Calculated properties

1. Ta2CrFe [Pm-3m, cubic]: DFT-PBEsol volume 14.0 Å³/atom
2. Sn2PtS6 [P-3m1, trigonal]: r²SCAN+rVV10 shear modulus (Hill average) 26.06 GPa, Young's modulus (Hill average) 64.51 GPa, elastic constant C11 159.0 GPa, elastic constant C12 43.43 GPa, elastic constant C13 16.26 GPa
3. RbInBiH [R3m, rhombohedral]: PET-OMAD-S (machine-learned potential) shear modulus (Hill average) 10.80 GPa, Young's modulus (Hill average) 27.39 GPa, elastic constant C11 42.71 GPa, elastic constant C12 19.08 GPa, elastic constant C13 8.55 GPa, elastic constant C33 27.47 GPa
4. Ta2Mo4C3 [Cm, monoclinic]: PET-OMat-S (machine-learned potential) elastic Debye temperature 470.0 K